A Ni_{Cu} center (site 2 of 2) in triclinic copper bismuth oxide CuBiO2 (space group No. 2) (1 in every 6 substituted) was studied in PBEsol (remark: doubtful: it relaxed to a cell whose proportions differ from the given one's by over 8%), where its net spin moment of the cell equals 1 μB and its largest spin moment on one atom equals 0.802 μB.